formula  case  method  remark  result
thermal ALD of Ir on Ir(111) from Ir(CH2CHCH2)3, then N2O  doses: 10 Pa for 2 s then 100 Pa for 10 s, with 5 s purges  a mean-field microkinetic model on rev-vdW-DF2 (worse than guessing on published processes)  this model missed its lab check; the precursor already loosens a ligand as it lands; the model has no sink for the precursor's carbon, so any that stays limits growth; no growth of Ir, with solid C favoured; that may be false, as this functional puts deposition too far uphill  net Ir growth per cycle (100 °C) 0.095 atoms/nm²
gaseous LaCl3(AsH3)  name: (arsine)trichlorolanthanum  binary-encounter-Bethe (BEB) theory on G0W0 levels//ωB97X-D3(BJ)  not checked against measurements  total electron-impact ionization cross section at 100 eV 20.2 Å²; total electron-impact ionization cross section at 200 eV 15.2 Å²; total electron-impact ionization cross section at 500 eV 8.55 Å²; total electron-impact ionization cross section at 1000 eV 5.09 Å²
reaction Al(hfac)Cl2* → Al(hfac)Cl* + Cl* on Al/Cu-terminated θ-CuAl2(101)  hfac: hexafluoroacetylacetonate  r²SCAN+rVV10//rev-vdW-DF2  the same calculation in rev-vdW-DF2 missed its lab check; the surface itself rearranges; an earlier saddle may be higher  activation barrier from the adsorbed reactant 0.11 eV
additional O atom in a-Ni$_{50}$Ta$_{50}$  in one cell, at the highest saddle of the easiest endless path, with nearby atoms Ni 1.88, Ta 2.05, Ta 2.07, Ta 2.15, Ta 2.59 Å away, without zero-point energy  RPBE on rescaled r²SCAN geometries  not checked against measurements; for H in metallic glasses such barriers are mostly above the measured ones; a learned potential made the glass  activation energy of permeation (per atom, from triplet O2 gas) -1.31 eV; activation energy of diffusion 1.81 eV